First-principles data

monolayer MoSe2 on a polar monolayer of α-In2Se3-type In2S3, 2×2 on √3×√3 cells, rotated by 30°, the polar layer strained to fit, the polar layer's dipole away from MoSe2, which lies on its sixfold side | r²SCAN+rVV10 (remark: not checked against measurements; rough, as the gap is nearly or fully closed) | electrostatic potential step (vacuum above minus below) -1.501 V
1L-GaSe on polar 1L-Al₂Se₃ (α-In₂Se₃ type), GaSe (1×1) on the four-coordinate face of the polar monolayer (1×1), the latter strained to match and polarized toward the interface | HSE06-D3(BJ) on r²SCAN+rVV10 geometries (remark: not checked against measurements) | electrostatic potential step (vacuum above minus below) 1.900 V
1L-WSe₂ on polar 1L-In₂S₃ (α-In₂Se₃ type), 2×2/√3×√3 stacking, 30° rotation, mismatch taken up by the polar layer, its dipole and fourfold-coordinated side facing WSe₂ | HSE06-D3(BJ) on r²SCAN+rVV10 geometries (remark: not checked against measurements) | electrostatic potential step (vacuum above minus below) 1.727 V
1L-SnSe₂ on polar 1L-Al₂Se₃ (α-In₂Se₃ type), SnSe₂ (1×1) on the four-coordinate face of the polar monolayer (1×1), the latter strained to match and polarized toward the interface | HSE06-D3(BJ) on r²SCAN+rVV10 geometries (remark: not checked against measurements) | electrostatic potential step (vacuum above minus below) 1.814 V